First-principles data

| crystal | space group | method | remark | enthalpy of mixing ΔH_mix from the I4/mcm end members InGaTe2 and InGaS2 [meV atom⁻¹] |
|---|---|---|---|---|
| In2Ga2TeS3 | Fmm2 | MACE-MPA-0 (machine-learned potential) | doubtful: the cell and its end members may not have kept one structure | 15.27 |